| formula | symmetry | functional | shear modulus (VRH average) [GPa] | VRH-averaged elastic modulus E [GPa] | highest Γ-point phonon frequency of the simulation cell [cm^-1] | ΔH_mix relative to YSc₄In₃N₈ (Pm) and YSc₄Al₃N₈ (Pm) [meV/atom] |
|---|---|---|---|---|---|---|
| InAl₂Sc₄YN₈ | Pm | SevenNet-l3i5 (machine-learned potential) | 80.29 | 204.8 | 656.3 | 4.327 |